HSE06 predicts that substitutional N on Ge or Si sites at the Si₀.₅Ge₀.₅/Ge(001) interface (1.55·10¹⁴ at./cm²) (remark: another sort of site lies lower; the alloy is an ordered stand-in) has an interfacial segregation energy (Ge bulk reference) of -0.50 eV. r²SCAN gives In_Si at the NiSi(001)/Si(001) interface (0.56·10¹⁴ at./cm²) (remark: the contact is strongly strained; an idealized interface; this method failed its lab check) an interfacial segregation energy (Si bulk reference) of -1.55 eV and an energy of segregation to the interface from within NiSi of -0.95 eV. r²SCAN predicts that Sb substituting for N at the Al₀.₂₅Ga₀.₇₅N/GaN(0001) heterointerface (0.71·10¹⁴ at./cm²) has an energy of segregation to the interface from within GaN of -0.03 eV, an energy of segregation to the interface from within Al₀.₂₅Ga₀.₇₅N of -0.41 eV and a shift in band alignment of Al₀.₂₅Ga₀.₇₅N with respect to GaN of -0.07 eV. r²SCAN predicts that Sb substituting for Si at the type-A CoSi₂(111)/Si(111) interface (1.95·10¹⁴ at./cm²) (remark: the contact is strongly strained; an idealized interface; this method failed its lab check) has an interfacial segregation energy (Si bulk reference) of -0.45 eV, an energy of segregation to the interface from within CoSi₂ of -0.73 eV and a relative solute energy in bulk CoSi₂ (solute in bulk Si taken as zero) of 0.28 eV. HSE06 predicts that Zn in place of Ga at the interface of TiN(111) on GaN(10-10) (3.03×10¹⁴ per cm²) (remark: the reference site may not be converged; a lone dopant may differ; an idealized interface; the same calculation in r2SCAN failed its lab check on Si and Ge) has an energy of segregation to the interface from within GaN of -2.00 eV. r²SCAN predicts that N_Si substitutional impurity at the WSi₂(110)∥Si(001) interface (1.12·10¹⁴ at./cm²) (remark: another sort of site lies lower; an idealized interface; this method failed its lab check) has an interfacial segregation energy (Si bulk reference) of -1.48 eV, an energy of segregation to the interface from within WSi₂ of -3.29 eV, a relative solute energy in bulk WSi₂ (solute in bulk Si taken as zero) of 1.81 eV and a ΔΦ_Bn (doped − undoped) of 0.12 eV. HSE06 gives substitutional C on Ge or Si sites at the Si₀.₅Ge₀.₅/Ge(001) interface (1.55·10¹⁴ at./cm²) (remark: the alloy is an ordered stand-in) an interfacial segregation energy (Ge bulk reference) of -0.21 eV, an energy of segregation to the interface from within Si₀.₅Ge₀.₅ of -0.05 eV, a relative solute energy in bulk Si₀.₅Ge₀.₅ (solute in bulk Ge taken as zero) of -0.16 eV and a change in the band discontinuities (Si₀.₅Ge₀.₅ minus germanium) of 0.01 eV. r²SCAN predicts that B substituting for Ge at the interface between GeO₂ and the Ge(001) substrate (1.55·10¹⁴ at./cm²) (remark: a lone dopant may differ; an idealized interface; this method failed its lab check) has an interfacial segregation energy (Ge bulk reference) of -2.43 eV. r²SCAN predicts that indium impurity on the gallium site at the ErAs(001)-on-GaAs(001) interface, arsenic-terminated (0.78·10¹⁴ at./cm²) (remark: an idealized interface; this method failed its lab check on Si and Ge) has an energy of segregation to the interface from within GaAs of -0.21 eV. HSE06 gives Y in place of Ti at the interface of C49-TiSi2(021) on Si(110) (1.19×10¹⁴ per cm²) (remark: the contact is strongly strained; an idealized interface; the same calculation in r2SCAN failed its lab check) a segregation energy referenced to the C49-TiSi₂ interior (negative favours the interface) of -1.81 eV. r²SCAN predicts that iridium substitution for nickel at the NiSi₂(001)/Si(001) interface (1.69·10¹⁴ at./cm²) (remark: an idealized interface; this method failed its lab check) has an energy of segregation to the interface from within NiSi₂ of 0.15 eV and a ΔΦ_Bn (doped − undoped) of 0.02 eV. r²SCAN predicts that Ni_Co at the B-type CoSi₂(111)/Si(111) interface (1.95·10¹⁴ at./cm²) (remark: the contact is strongly strained; an idealized interface; this method failed its lab check) has an energy of segregation to the interface from within CoSi₂ of 0.53 eV. r²SCAN predicts that Sb substituting for Ge at the interface between GeO₂ and the Ge(001) substrate (1.55·10¹⁴ at./cm²) (remark: an idealized interface; this method failed its lab check) has an interfacial segregation energy (Ge bulk reference) of -0.16 eV. r²SCAN gives Zn-for-Ga substitution at the Pd/GaAs interface, Pd(001) on GaAs(001) (0.78·10¹⁴ at./cm²) (remark: the reference site may not be converged; an idealized interface; this method failed its lab check on Si and Ge) an energy of segregation to the interface from within GaAs of -0.38 eV. r²SCAN gives Li as an interstitial at the interface of Si0.5Ge0.5 on Si(111) (1.95×10¹⁴ per cm²) (remark: the alloy is an ordered stand-in) an interfacial segregation energy (Si bulk reference) of -0.03 eV, an energy of segregation to the interface from within Si₀.₅Ge₀.₅ of 0.01 eV and a relative solute energy in bulk Si₀.₅Ge₀.₅ (solute in bulk Si taken as zero) of -0.03 eV. HSE06 gives Pt in place of Ti at the interface of TiSi(111) on Si(001) (1.12×10¹⁴ per cm²) (remark: another sort of site lies lower; a nearly equal site gives another shift; an idealized interface; the same calculation in r2SCAN failed its lab check) an energy of segregation to the interface from within TiSi of -1.02 eV and a ΔΦ_Bn (doped − undoped) of -0.05 eV. HSE06 gives P substituting for Si at the type-A NiSi₂(111)/Si(111) interface (1.95·10¹⁴ at./cm²) (remark: a lone dopant may differ; an idealized interface; the same calculation in r2SCAN failed its lab check) an interfacial segregation energy (Si bulk reference) of -0.56 eV, an energy of segregation to the interface from within NiSi₂ of -0.78 eV, a relative solute energy in bulk NiSi₂ (solute in bulk Si taken as zero) of 0.22 eV and a ΔΦ_Bn (doped − undoped) of -0.66 eV. r²SCAN gives F interstitial at the B-type NiSi₂(111)/Si(111) interface (0.49·10¹⁴ at./cm²) (remark: another sort of site lies lower; an idealized interface; this method failed its lab check) an interfacial segregation energy (Si bulk reference) of -0.65 eV, an energy of segregation to the interface from within NiSi₂ of -2.15 eV and a ΔΦ_Bn (doped − undoped) of -0.13 eV. r²SCAN predicts that NiSi(010)/Si(001) interface with Sc substituted for Ni (0.84·10¹⁴ at./cm²) (remark: another sort of site lies lower; an idealized interface; this method failed its lab check) has an energy of segregation to the interface from within NiSi of -1.55 eV and a ΔΦ_Bn (doped − undoped) of -0.05 eV. r²SCAN predicts that C_Si substitutional impurity at the Ti₅Si₃(0001)∥Si(111) interface (1.95·10¹⁴ at./cm²) (remark: another sort of site lies lower; the contact is strongly strained; the reference site may not be converged; a lone dopant may differ; an idealized interface; this method failed its lab check) has an interfacial segregation energy (Si bulk reference) of -2.72 eV, an energy of segregation to the interface from within Ti₅Si₃ of -3.45 eV and a relative solute energy in bulk Ti₅Si₃ (solute in bulk Si taken as zero) of 0.73 eV. HSE06 gives Sb_Si substitutional impurity at the WSi₂(110)∥Si(111) interface (1.95·10¹⁴ at./cm²) (remark: a nearly equal site gives another shift; the contact is strongly strained; an idealized interface; the same calculation in r2SCAN failed its lab check) an interfacial segregation energy (Si bulk reference) of -0.71 eV, an energy of segregation to the interface from within WSi₂ of -2.67 eV and a relative solute energy in bulk WSi₂ (solute in bulk Si taken as zero) of 1.96 eV. r²SCAN gives interstitial H at the SiO₂/Si(001) interface, abrupt model (0.84·10¹⁴ at./cm²) (remark: another sort of site lies lower; a nearly equal site gives another shift; an idealized interface; this method failed its lab check) an interfacial segregation energy (Si bulk reference) of -0.08 eV and an upward shift of the SiO₂ band edges relative to silicon caused by the dopant of -0.20 eV. HSE06 predicts that F_i at the NiGe(212)/Ge(001) interface (1.55·10¹⁴ at./cm²) (remark: another sort of site lies lower; the contact is strongly strained; an idealized interface; the same calculation in r2SCAN failed its lab check) has an interfacial segregation energy (Ge bulk reference) of -1.41 eV, an energy of segregation to the interface from within NiGe of -2.62 eV and a relative solute energy in bulk NiGe (solute in bulk Ge taken as zero) of 1.21 eV. r²SCAN gives Bi substituting for N at the Al₀.₂₅Ga₀.₇₅N/GaN(0001) heterointerface (0.95·10¹⁴ at./cm²) an energy of segregation to the interface from within GaN of -0.03 eV and an energy of segregation to the interface from within Al₀.₂₅Ga₀.₇₅N of -0.41 eV.